Simulation summary

Compound	Symmetry	Case	Method	Remark	Enthalpy of formation [eV/atom]
Al5InN6	C2/m	-	DFT (PBE)	-	-0.8
Hg2In3GaSe8	C2	-	PET-OMat-S (machine-learned potential)	-	-0.5
InS	P63/mmc	two-dimensional structure, 1 layer	PBEsol+D3(BJ)	doubtful: it includes the strain energy of another functional's geometry	-0.5
GeSi2O6	C222	-	DFT (PBE)	doubtful: it includes the strain energy of another functional's geometry	-2.2